Simulation summary

Crystal; Symmetry; Case; Theory; Remark; Separation of the neighboring ruthenium atoms pulled apart most under tensile loading to 0% strain [angstrom]; Separation of the neighboring ruthenium atoms pulled apart most under tensile loading to 1% strain [angstrom]; Separation of the neighboring ruthenium atoms pulled apart most under tensile loading to 2.5% strain [angstrom]; Separation of the neighboring ruthenium atoms pulled apart most under tensile loading to 5% strain [angstrom]; Separation of the neighboring ruthenium atoms pulled apart most under tensile loading to 7.5% strain [angstrom]; Separation of the neighboring ruthenium atoms pulled apart most under tensile loading to 10% strain [angstrom]
Ru; P63/mmc; ordered alloy with Ti on 1 of 16 Ru sites, neutral Ru15Ti cell of symmetry P-6m2, in tension along [0001], other stresses relaxed; DFT-r2SCAN; run without spin, though a magnetic state lies lower at the highest stress; 2.652; 2.669; 2.696; 2.745; 2.801; 2.896